Simulation summary

The (101) surface of CrIr (P4/mmm, tetragonal) (8.6 Å slab) was studied in r2SCAN (remark: doubtful: the cells may be in different spin or electronic states, so their differences needn't come from the stated change), where its surface energy equals 2.55 J/m2.
Within MACE-MPA-0 (machine-learned potential), the (100) surface of ZrTiGeSi3 (C2, monoclinic) (6.5 Å slab) is found to have a surface energy of 1.55 J/m2.
The (110) surface of Hf4ZrC5 (I4/m, tetragonal) (15.5 Å slab) was studied in PBEsol, where its density of states within about 0.2 eV of the Fermi level equals 0.141 states/eV per atom.
Within PBEsol+D3, RbZnAuTe2 (Cmme, orthorhombic) (remark: doubtful: it includes the strain energy of another functional's geometry) is found to have an energy of formation of -0.46 eV/atom.
Within LDA, neutral fluorine at an interstitial site in InAlP2 (Cm, monoclinic) (supercell size: 36 atoms, reference: pure elements) (remark: doubtful: it includes the strain energy of another functional's geometry) is found to have a defect formation energy of -2.77 eV.
Within r2SCAN+rVV10, Sc2NiIn8 (P4/mmm) is found to have a density of states within about 0.4 eV of the Fermi level of 0.368 states/eV per atom.
Neutral gallium on the calcium site (14-fold site) in Ca5MgGa2 (Fmmm, orthorhombic) (supercell size: 32 atoms, reference: pure elements) was studied in r2SCAN, where its defect formation energy equals 0.12 eV.
Within PBEsol, a nitrogen-on-carbon substitution (next to 4 Si) in WSi2C3 (P3m1, trigonal) (1 out of 12) is found to have a density of states within about 0.4 eV of the Fermi level of 0.359 states/eV per atom.
Within HISS, the (001) surface of Ti8In (I4/mmm, tetragonal) (3.9 Å slab) is found to have a work function of 3.59 eV.
The (100) surface of SrPdSi3 (I4mm, tetragonal) (8.5 Å slab) was studied in HSEsol (remark: doubtful: it includes the strain energy of another functional's geometry), where its surface energy equals 0.99 J/m2.
The (110) surface of CaPdBi (F-43m, cubic) (11.8 Å slab) was studied in vdW-DF-cx, where its work function equals 3.74 eV.
The (010) surface of Ge2SeTe (Cm) (6.1 Å film) was studied in HSE06, where its mean distance to the nearest neighbour equals 2.541 Å, its distance between the film's outermost nuclei equals 4.124 Å and its shortest distance between two atoms equals 2.315 Å.